DFT results

When CoGeF4 (C2/c) is calculated with DFT (PBEsol), the magnetic moment is 0.50 μB/atom. We ran LDA (VWN) on MnPt<sub>2</sub>Al (Cmmm, #65) (remark: not the ground state) and found that its magnetic moment is 0.99 μB/atom. When HfNi<sub>8</sub> (I4/mmm, #139) is calculated with DFT (PBEsol), the magnetic moment is 0.21 μB/atom. We ran r2SCAN meta-GGA on cubic spinel MgMn<sub>2</sub>O<sub>4</sub> (Fd-3m, #227) and found that its magnetic moment is 1.14 μB/atom. Experimentally, MgMn2O4 (phase not stated) has a saturation moment per atom of 0.029 μB (4.2 K, approximate).